Calculated properties

The recoil ejection of H from the surface of initially clean Ru(0001) with 4.0 H atoms added per nm² (outermost H atom with 3 H-Ru bonds to the surface, recoil along the outward surface normal, 0.76 nm² cell, 0 K) was studied in DFT (r2SCAN), where its mean length of its H-Ru bonds to the surface (before the kick) equals 1.90 Å, its Bader charge of the kicked H (before the kick) equals -0.26 e and its mean Bader charge of the Ru bonded to it (before the kick) equals 0.02 e.

Within PBE0-D3(BJ)//ωB97X-D3(BJ), dissociative electron attachment to gas-phase Si(CF3)4 forming CF3⁻ and Si(CF3)3 (remark: not checked against measurements) is found to have a thermochemical threshold energy at 0 K of 1.81 eV.